First-principles data

Compound; System; Functional; Remark; Result
amorphous indium gallium zinc oxide with an atomic ratio of In:Ga:Zn = 1:1:4; O atom (bonded to 1 In and 3 Zn at 1.87 to 2.24 Å), no defects, quench #5; HSE06 on r2SCAN geometries; "such values missed their lab check; a learned potential made the glass; the sign means little, as η is near 1"; quadrupole coupling C_Q of ¹⁷O 2.03 MHz
amorphous InGaO_x (In/Ga = 2/1); O atom (bonded to 2 In and 1 Ga at 1.81 to 2.28 Å), no defects, quench #8; HSE06 on r2SCAN geometries; "such values missed their lab check; a learned potential made the glass"; quadrupole coupling C_Q of ¹⁷O 5.24 MHz
amorphous indium gallium zinc oxide with an atomic ratio of In:Ga:Zn = 1:4:1; "O atom (bonded to 1 In and 2 Ga; 2.66 Å from the defect) at an O vacancy (charge +2; the missing O was bonded to 1 In, 1 Ga and 1 Zn; nearest metals Ga at 2.4 Å, Zn at 2.6 Å, In at 2.6 Å, Ga at 2.8 Å and Ga at 2.9 Å)"; DFT (r2SCAN); "such values missed their lab check; a learned potential made the glass"; "quadrupole coupling C_Q of ¹⁷O 5.41 MHz; field-gradient asymmetry η 0.39"
amorphous indium gallium zinc oxide with an atomic ratio of In:Ga:Zn = 4:1:1; "O atom (bonded to 1 In, 1 Ga and 2 Zn; 3.15 Å from the defect) at interstitial H (charge -1; as a hydroxyl; nearest metals In at 2.5 Å, In at 2.5 Å, Zn at 2.5 Å, In at 2.8 Å and In at 3.0 Å)"; LAK on r2SCAN geometries; "such values missed their lab check; a learned potential made the glass; metals trap two of the electrons, and in HSE06 such forms are almost never as stable as charge +1; includes a lasting rearrangement of the glass"; quadrupole coupling C_Q of ¹⁷O -1.32 MHz
amorphous InGaO_x (In/Ga = 1/1); "O atom (bonded to 1 In and 2 Ga; 2.82 Å from the defect) at an O vacancy with one H 2.1 Å away (charge -1; as H on metal; the missing O was bonded to 3 Ga; the metals nearest to the vacant site are Ga at 1.7 Å, In at 1.7 Å, Ga at 2.7 Å, Ga at 3.3 Å and Ga at 3.4 Å)"; LAK on r2SCAN geometries; "such values missed their lab check; a learned potential made the glass; metals trap two of the electrons, and in HSE06 such forms are almost never as stable as charge +1; includes a lasting rearrangement of the glass"; quadrupole coupling C_Q of ¹⁷O 5.28 MHz
amorphous GaZnO_x (Ga/Zn = 1/2); "O atom (of a hydroxyl; neighbours Ga at 1.84 Å (which has 4 O), Ga at 1.88 Å (4 O); H at 0.996 Å; 1.0 Å from the defect) at interstitial H (charge -1; as a hydroxyl; nearest metals Ga at 2.4 Å, Ga at 2.5 Å, Zn at 2.8 Å, Ga at 2.8 Å and Zn at 3.3 Å)"; LAK on r2SCAN geometries; "such values missed their lab check; a learned potential made the glass; it may ionize in a larger cell; metals trap two of the electrons, and in HSE06 such forms are almost never as stable as charge +1; includes a lasting rearrangement of the glass"; "quadrupole coupling C_Q of ¹⁷O 6.67 MHz; field-gradient asymmetry η 0.62"
amorphous In-Ga-Zn oxide (In:Ga:Zn = 4:2:3); "O atom (bonded to 2 In and 1 Ga; 3.41 Å from the defect) at an O vacancy (charge +2; the missing O was bonded to 2 In, 1 Ga and 1 Zn; nearest metals In at 2.1 Å, Zn at 2.3 Å, Ga at 2.5 Å, In at 2.7 Å and In at 3.4 Å)"; LAK on r2SCAN geometries; "such values missed their lab check; a learned potential made the glass"; quadrupole coupling C_Q of ¹⁷O 3.22 MHz
amorphous indium gallium zinc oxide with an atomic ratio of In:Ga:Zn = 3:2:1; O atom (bonded to 2 In and 2 Ga at 1.90 to 2.43 Å), no defects, quench #4; DFT (r2SCAN); "such values missed their lab check; a learned potential made the glass"; "quadrupole coupling C_Q of ¹⁷O 3.68 MHz; field-gradient asymmetry η 0.26"
amorphous In-Ga-Zn oxide (In:Ga:Zn = 2:1:1); "O atom (bonded to 1 In, 2 Ga and 1 Zn; to 2 Ga and 1 Zn without the defect; 3.09 Å from the defect) at interstitial H (charge +1; as a hydroxyl; nearest metals Ga at 2.4 Å, Ga at 2.6 Å, Ga at 2.8 Å, In at 3.1 Å and Zn at 3.1 Å)"; DFT (r2SCAN); "such values missed their lab check; a learned potential made the glass"; "quadrupole coupling C_Q of ¹⁷O -3.75 MHz; field-gradient asymmetry η 0.17"
amorphous InZnO_x (In/Zn = 2/1); "O atom (bonded to 4 In; 2.87 Å from the defect) at an O vacancy (charge +2; the missing O was bonded to 3 In; nearest metals In at 2.3 Å, In at 2.7 Å, In at 2.8 Å, Zn at 2.9 Å and Zn at 3.0 Å)"; LAK on r2SCAN geometries; "such values missed their lab check; a learned potential made the glass; includes a lasting rearrangement of the glass"; quadrupole coupling C_Q of ¹⁷O -3.53 MHz
amorphous In-Zn oxide (In:Zn = 5:1); "O atom (bonded to 2 In and 2 Zn; 2.61 Å from the defect) at an O vacancy (charge +2; the missing O was bonded to 2 In and 1 Zn; nearest metals Zn at 2.3 Å, In at 2.3 Å, In at 2.5 Å, Zn at 3.0 Å and Zn at 3.1 Å)"; LAK on r2SCAN geometries; "such values missed their lab check; a learned potential made the glass"; quadrupole coupling C_Q of ¹⁷O 1.30 MHz
amorphous GaZnO_x (Ga/Zn = 1/1); "O atom (bonded to 2 Ga and 1 Zn; 2.96 Å from the defect) at an O vacancy with one H 2.4 Å away (charge -1; as H on metal; the missing O was bonded to 1 Ga and 2 Zn; the metals nearest to the vacant site are Ga at 1.4 Å, Zn at 1.6 Å, Zn at 1.7 Å, Ga at 3.3 Å and Ga at 3.4 Å)"; LAK on r2SCAN geometries; "such values missed their lab check; a learned potential made the glass; metals trap two of the electrons"; quadrupole coupling C_Q of ¹⁷O 5.25 MHz
amorphous In-Zn oxide (In:Zn = 1:2); "O atom (bonded to 1 In and 3 Zn; 3.25 Å from the defect) at interstitial H (charge +1; as a hydroxyl; nearest metals Zn at 2.3 Å, Zn at 2.4 Å, Zn at 2.6 Å, Zn at 2.6 Å and Zn at 2.6 Å)"; DFT (r2SCAN); "such values missed their lab check; a learned potential made the glass; the sign means little, as η is near 1"; "quadrupole coupling C_Q of ¹⁷O 1.32 MHz; field-gradient asymmetry η 0.98"
amorphous indium gallium zinc oxide with an atomic ratio of In:Ga:Zn = 2:3:1; "O atom (neighbours Ga at 1.83 Å (which has 4 O), In at 2.12 Å (4 O), In at 2.13 Å (4 O); 2.69 Å from the defect) at an O vacancy (charge 0; the missing O was bonded to 3 In; nearest metals In at 1.4 Å, In at 2.1 Å, In at 2.2 Å, Ga at 3.1 Å and Zn at 3.3 Å)"; LAK on r2SCAN geometries; "such values missed their lab check; a learned potential made the glass"; "quadrupole coupling C_Q of ¹⁷O 4.91 MHz; field-gradient asymmetry η 0.64"
amorphous InGaO_x (In/Ga = 1/5); O atom (bonded to 3 Ga at 1.84 to 1.88 Å), no defects, quench #5; HSE06 on r2SCAN geometries; "such values missed their lab check; a learned potential made the glass"; quadrupole coupling C_Q of ¹⁷O 4.86 MHz
amorphous In-Ga-Zn oxide (In:Ga:Zn = 1:1:2); "O atom (bonded to 1 Ga and 2 Zn; 2.97 Å from the defect) at an O vacancy (charge +2; the missing O was bonded to 1 Ga and 2 Zn; nearest metals Zn at 2.4 Å, Zn at 2.5 Å, Ga at 3.0 Å, Zn at 3.1 Å and Ga at 3.3 Å)"; LAK on r2SCAN geometries; "such values missed their lab check; a learned potential made the glass"; quadrupole coupling C_Q of ¹⁷O 4.16 MHz
amorphous indium gallium zinc oxide with an atomic ratio of In:Ga:Zn = 3:1:1; "O atom (bonded to 1 In and 2 Zn; to 2 In and 2 Zn without the defect; 3.85 Å from the defect) at interstitial H (charge -1; as a hydroxyl; nearest metals Ga at 2.4 Å, Zn at 2.5 Å, In at 2.6 Å, In at 2.8 Å and In at 2.9 Å)"; LAK on r2SCAN geometries; "such values missed their lab check; a learned potential made the glass; it may ionize in a larger cell; metals trap two of the electrons, and in HSE06 such forms are almost never as stable as charge +1; includes a lasting rearrangement of the glass; the sign means little, as η is near 1"; quadrupole coupling C_Q of ¹⁷O 1.73 MHz
amorphous InZnO_x (In/Zn = 1/5); "O atom (bonded to 4 Zn; 3.42 Å from the defect) at interstitial H (charge -1; as a hydroxyl; nearest metals Zn at 2.2 Å, Zn at 2.3 Å, Zn at 2.4 Å, Zn at 2.4 Å and Zn at 2.5 Å)"; DFT (r2SCAN); "such values missed their lab check; a learned potential made the glass; metals trap two of the electrons, and in HSE06 such forms are almost never as stable as charge +1; includes a lasting rearrangement of the glass"; "quadrupole coupling C_Q of ¹⁷O 2.21 MHz; field-gradient asymmetry η 0.86"
amorphous In-Ga-Zn oxide (In:Ga:Zn = 2:1:2); "O atom (bonded to 1 In, 1 Ga and 1 Zn; 3.55 Å from the defect) at an O vacancy (charge +2; the missing O was bonded to 3 In and 1 Zn; nearest metals Zn at 2.0 Å, In at 2.2 Å, In at 2.6 Å, Zn at 2.8 Å and In at 3.2 Å)"; DFT (r2SCAN); "such values missed their lab check; a learned potential made the glass"; "quadrupole coupling C_Q of ¹⁷O 4.28 MHz; field-gradient asymmetry η 0.45"
amorphous InGaO_x (In/Ga = 1/2); "O atom (bonded to 1 In and 2 Ga; 2.66 Å from the defect) at an O vacancy (charge +2; the missing O was bonded to 3 Ga; nearest metals Ga at 2.1 Å, Ga at 2.4 Å, Ga at 2.5 Å, In at 3.2 Å and Ga at 3.3 Å)"; DFT (r2SCAN); "such values missed their lab check; a learned potential made the glass"; "quadrupole coupling C_Q of ¹⁷O 5.42 MHz; field-gradient asymmetry η 0.43"
amorphous GaZnO_x (Ga/Zn = 5/1); "O atom (bonded to 4 Ga; 3.33 Å from the defect) at an O vacancy holding one H (charge -1; as H on metal; the missing O was bonded to 3 Ga; nearest metals Ga at 1.6 Å, Ga at 1.7 Å, Ga at 2.2 Å, Ga at 3.2 Å and Ga at 3.3 Å)"; DFT (r2SCAN); "such values missed their lab check; a learned potential made the glass; metals trap two of the electrons"; "quadrupole coupling C_Q of ¹⁷O -2.37 MHz; field-gradient asymmetry η 0.70"
amorphous InGaO_x (In/Ga = 3/1); "O atom (of a hydroxyl; neighbours In at 2.24 Å (which has 6 O), In at 2.40 Å (6 O), In at 2.47 Å (6 O); H at 0.977 Å; 0.98 Å from the defect) at interstitial H (charge +1; as a hydroxyl; nearest metals In at 2.4 Å, In at 2.6 Å, In at 2.6 Å, In at 2.8 Å and In at 2.9 Å)"; HSE06 on r2SCAN geometries; "such values missed their lab check; a learned potential made the glass"; "quadrupole coupling C_Q of ¹⁷O -5.90 MHz; field-gradient asymmetry η 0.80"
amorphous InZnO_x (In/Zn = 1/1); O atom (bonded to 2 In and 2 Zn at 1.96 to 2.24 Å), no defects, quench #5; DFT (r2SCAN); "such values missed their lab check; a learned potential made the glass"; "quadrupole coupling C_Q of ¹⁷O -3.41 MHz; field-gradient asymmetry η 0.59"
amorphous indium gallium zinc oxide with an atomic ratio of In:Ga:Zn = 1:3:2; "O atom (bonded to 2 Ga and 1 Zn; 3.57 Å from the defect) at interstitial H (charge -1; as a hydroxyl; nearest metals Ga at 2.4 Å, Zn at 2.4 Å, In at 2.7 Å, Ga at 3.0 Å and Ga at 3.0 Å)"; LAK on r2SCAN geometries; "such values missed their lab check; a learned potential made the glass; metals trap two of the electrons, and in HSE06 such forms are almost never as stable as charge +1"; quadrupole coupling C_Q of ¹⁷O 4.36 MHz
amorphous indium gallium zinc oxide with an atomic ratio of In:Ga:Zn = 10:1:1; "O atom (bonded to 3 In and 1 Zn; 3.16 Å from the defect) at an O vacancy (charge +2; the missing O was bonded to 2 In and 1 Zn; nearest metals In at 2.4 Å, Zn at 2.5 Å, In at 2.6 Å, In at 3.3 Å and In at 3.6 Å)"; LAK on r2SCAN geometries; "such values missed their lab check; a learned potential made the glass; the structure isn't a minimum in HSE06; includes a lasting rearrangement of the glass"; quadrupole coupling C_Q of ¹⁷O -3.74 MHz
amorphous indium gallium zinc oxide with an atomic ratio of In:Ga:Zn = 2:1:3; "O atom (bonded to 2 In and 1 Ga; to 3 In and 1 Ga without the defect; 3.93 Å from the defect) at an O vacancy holding one H (charge -1; as H on metal; the missing O was bonded to 2 In, 1 Ga and 1 Zn; nearest metals In at 2.0 Å, In at 2.2 Å, Zn at 2.5 Å, Ga at 3.0 Å and Zn at 3.1 Å)"; DFT (r2SCAN); "such values missed their lab check; a learned potential made the glass; metals trap two of the electrons, and in HSE06 such forms are almost never as stable as charge +1"; "quadrupole coupling C_Q of ¹⁷O 4.03 MHz; field-gradient asymmetry η 0.45"
amorphous indium gallium zinc oxide with an atomic ratio of In:Ga:Zn = 1:3:6; "O atom (neighbours Ga at 1.87 Å (which has 5 O), Zn at 1.87 Å (4 O), Zn at 2.00 Å (5 O); 3.89 Å from the defect) at an O vacancy holding one H (charge -1; as H on metal; the missing O was bonded to 1 In, 1 Ga and 2 Zn; nearest metals Zn at 1.5 Å, Ga at 1.7 Å, Zn at 2.0 Å, In at 2.6 Å and Ga at 3.5 Å)"; LAK on r2SCAN geometries; "such values missed their lab check; a learned potential made the glass; metals trap two of the electrons, and in HSE06 such forms are almost never as stable as charge +1"; "quadrupole coupling C_Q of ¹⁷O 5.51 MHz; field-gradient asymmetry η 0.44"
amorphous indium gallium zinc oxide with an atomic ratio of In:Ga:Zn = 1:2:1; "O atom (bonded to 2 In, 1 Ga and 1 Zn; 3.61 Å from the defect) at an O vacancy (charge +2; the missing O was bonded to 1 In, 1 Ga and 1 Zn; nearest metals Zn at 2.4 Å, Ga at 2.8 Å, In at 2.9 Å, Ga at 3.1 Å and Ga at 3.2 Å)"; DFT (r2SCAN); "such values missed their lab check; a learned potential made the glass"; "quadrupole coupling C_Q of ¹⁷O 5.57 MHz; field-gradient asymmetry η 0.28"
amorphous form of InGaZnO₄; "O atom (bonded to 1 In, 1 Ga and 1 Zn; 3.35 Å from the defect) at an O vacancy with one H 2.1 Å away (charge -1; as H on metal; the missing O was bonded to 1 Ga and 2 Zn; the metals nearest to the vacant site are Zn at 1.4 Å, Ga at 1.6 Å, Zn at 2.8 Å, Zn at 3.4 Å and Zn at 3.6 Å)"; DFT (r2SCAN); "such values missed their lab check; a learned potential made the glass; metals trap two of the electrons, and in HSE06 such forms are almost never as stable as charge +1"; "quadrupole coupling C_Q of ¹⁷O 4.64 MHz; field-gradient asymmetry η 0.66"
amorphous form of Ga₂O₃; "O atom (bonded to 3 Ga; 3.04 Å from the defect) at interstitial H (charge -1; as H on metal; nearest metals Ga at 1.6 Å, Ga at 1.8 Å, Ga at 2.8 Å, Ga at 2.8 Å and Ga at 3.0 Å)"; DFT (r2SCAN); "such values missed their lab check; a learned potential made the glass; usually not the lowest form at this charge; includes a lasting rearrangement of the glass"; "quadrupole coupling C_Q of ¹⁷O 4.91 MHz; field-gradient asymmetry η 0.46"
amorphous indium gallium zinc oxide with an atomic ratio of In:Ga:Zn = 3:1:2; "O atom (bonded to 2 In and 1 Ga; 3.26 Å from the defect) at an O vacancy holding one H (charge -1; as H on metal; the missing O was bonded to 1 In and 2 Zn; nearest metals Zn at 1.8 Å, Zn at 2.0 Å, In at 2.1 Å, In at 3.3 Å and Ga at 3.4 Å)"; DFT (r2SCAN); "such values missed their lab check; a learned potential made the glass; it may ionize in a larger cell; metals trap two of the electrons, and in HSE06 such forms are almost never as stable as charge +1"; "quadrupole coupling C_Q of ¹⁷O 4.83 MHz; field-gradient asymmetry η 0.18"
amorphous InZnO_x (In/Zn = 1/3); "O atom (bonded to 1 In and 3 Zn; 2.75 Å from the defect) at interstitial H (charge -1; as a hydroxyl; nearest metals Zn at 2.3 Å, Zn at 2.4 Å, Zn at 2.4 Å, In at 2.7 Å and Zn at 2.8 Å)"; LAK on r2SCAN geometries; "such values missed their lab check; a learned potential made the glass; it may ionize in a larger cell; metals trap two of the electrons, and in HSE06 such forms are almost never as stable as charge +1; includes a lasting rearrangement of the glass"; quadrupole coupling C_Q of ¹⁷O -2.37 MHz